Computed values

When ScMgZrIr (F-43m) is calculated with r2SCAN, the electron occupation of the 3d subshell per scandium atom is 1.9, the mean energy of the filled scandium 3d states measured from the Fermi level is -2.27 eV, the electron occupation of the 4d subshell per zirconium atom is 3.4, the mean energy of the filled zirconium 4d states measured from the Fermi level is -2.18 eV, the electron occupation of the 5d subshell per iridium atom is 8.0 and the mean energy of the filled iridium 5d states measured from the Fermi level is -3.11 eV. When C14H32I4P2Se2 (P-1) is calculated with r2SCAN+rVV10 shifted to the HSE06 gap, the refractive index extrapolated to infinite wavelength is 2.00, the electronic dielectric constant is 3.98, the real refractive index (589 nm) is 2.14, the optical birefringence (λ → ∞) is 0.688, the birefringence at 589 nm is 0.957 and the direct absorption edge (α = 1 μm⁻¹) is 3.31 eV.